Simulation summary

pristine Cu(111), reaction RuO4 → RuO3* + O* at a full inhibitor layer of aniline (bound by aniline → C6H6N* + ½ H2; 5.4 per nm²), less one molecule per cell,, 10 Pa gas pressure, 1.48 nm² cell; transition-state theory on optB88-vdW//r2SCAN+rVV10 (remark: not checked against measurements; from a constrained structure, not a true saddle; the adsorbed precursor is ionized, so this holds only at about one per cell; the rate leaves out the wait in a deeper state, so may be far too fast; the top may be a constrained point on the way into the layer; with estimated vibrations); common logarithm of the net per-site reaction rate in s⁻¹ at 150 °C, competition from other reactions ignored -5.5; common logarithm of the net per-site reaction rate in s⁻¹ at 250 °C, competition from other reactions ignored -4.4; common logarithm of the net per-site reaction rate in s⁻¹ at 350 °C, competition from other reactions ignored -3.5
OH-terminated amorphous TiO2 (4.1 OH nm⁻²), reaction O-[C3H9Si]* + HfCl4 → O-HfCl3* + [C3H9Si]Cl at a full inhibitor layer of (dimethylamino)trimethylsilane (bound by SiMe3(NMe2) + H* → SiC3H9* + C2H7N; 3.4 per nm²), cell footprint 1.46 nm²; r2SCAN+rVV10 (remark: one patch of a glass that a learned potential made); net Bader charge of the reacting O atom at the TS -1.31 e; net Bader charge of the reacting Si atom at the TS 2.89 e; net Bader charge of the reacting Hf atom at the TS 2.55 e; net Bader charge of the reacting Cl atom at the TS -0.69 e
a-SiO2 between two TiN(001) contacts (1.7 extra O/nm²), Si atom (bonded to 3 O at 1.59 to 1.74 Å and 1 Si at 2.36 Å; 1.4 Å from the defect's centre; 2.9 Å into the amorphous SiO2 from the electrode's outer plane) at an O vacancy (3.8 Å into the amorphous SiO2 from the electrode's outer plane) in a stack; PBEsol ΔSCF on r2SCAN geometries (remark: atoms' shifts narrowly missed their lab check; one small model of the interface; the frozen core made Si's shifts 12% too large in test molecules); Si 2p chemical shift relative to the same atom in the absence of the defect -0.51 eV; Si 2p core-level shift in the initial-state approximation, with respect to the same atom in the absence of the defect -0.03 eV; Si 2p ΔBE, final-state part (with defect minus without, same atom) -0.48 eV
otherwise clean Si0.5Ge0.5(001)-(2×1) strained to the Si lattice constant (−2.0%), reaction H* + H* → H2(g) (recombinative desorption) at the two atoms of one dimer (Si-H and Si-H), cell cross-section 2.36 nm² parallel to the surface; transition-state theory on rev-vdW-DF2//r2SCAN+rVV10 (remark: r2SCAN+rVV10 missed its lab check on barriers; one random arrangement of the alloy); log10 of the rate coefficient for crossing the barrier, in s⁻¹, at 400 °C -3.1; log10 of the rate coefficient for crossing the barrier, in s⁻¹, at 600 °C 0.7; log10 of the rate coefficient for crossing the barrier, in s⁻¹, at 800 °C 3.1; log10 of the rate coefficient for crossing the barrier, in s⁻¹, at 1000 °C 4.8